DFT results

rev-vdW-DF2 run on atomic sulfur incorporated interstitially just below the (10-10)-oriented Ru surface, 1.4 S atoms/nm², lowest-energy site 2.15–4.3 Å below the surface (remark: metastable, as a structure with a displaced host atom lies lower) finished: S vibrational frequency (lowest of three modes, frozen lattice) = 383 cm^-1, middle of three vibrational eigenfrequencies with only the S atom free to move = 481 cm^-1, highest of the three vibrational frequencies of S (host atoms fixed) = 511 cm^-1